{"formula": "AlB2-type erbium disilicide", "xc": "LAK", "volume [Å³ per atom]": 19}
{"formula": "cubic strontium fluoride", "xc": "DFT-HSE06", "remark": "of the electrons alone, at long wavelengths", "refractive index": 1.45, "n_max − n_min": 0.000, "experimental value": "refractive index = 1.44 (nominal over transparency range)"}